First-principles data

rev-vdW-DF2 run on tetragonal AlSnZr4 (space group I422, #97) finished: theoretical band gap = 0.00 eV